Computed values

Task: estimate the r2SCAN+D4 result for the (010) surface of Ba2SiO2S2 in P21/m (9.1 Å film).
Answer: VBM depth below vacuum 5.71 eV

Task: estimate the vdW-DF-C09 result for the monoclinic MgBiS₂Br(1 0 0) surface in C2/m, monoclinic (t_film = 18.9 Å).
Answer: VBM depth below vacuum 5.26 eV

Task: estimate the LDA result for the tetragonal SrAgTeF(1 0 0) surface in P4/nmm, tetragonal (t_film = 6.4 Å).
Answer: VBM depth below vacuum 3.27 eV

Q: What does HSE06 give for Se substituting for Br in a sheet of CdMn₂Br₆ (sublattice concentration 1/24)?
A: The VBM depth below vacuum is 6.82 eV.